Calculations on the (11-20) CuPt-ordered In<sub>2</sub>AsSb surface (4.5 Å thick film) with PBEsol+D3 yield a conduction band minimum below the vacuum level of 3.53 eV.
With PBEsol, we obtain for Mg2Hg2SeTe3 in Pm a Hill-averaged shear modulus G<sub>H</sub> of 11.79 GPa and a VRH-averaged elastic modulus E of 32.21 GPa.